Computed values

SnGe in #186, at 4.5 GPa
functional: PBE
crystallographic density Dx: 5.753 g/cc
avg. NN distance rNN: 2.615 Å
shortest interatomic distance involving Sn: 2.615 Å

CdZnS2 in #156, ε_biax = -2% in the (11-20) plane
functional: HSE06@PBE
calculated direct band gap: 2.464 eV